Computed values

Compound & Symmetry & Case & Functional & Heat of formation [eV per atom] \\
\hline
P2TeO8 & Pnnm & initialized in the P21/c phase & PBE+D3(BJ) & -1.55 \\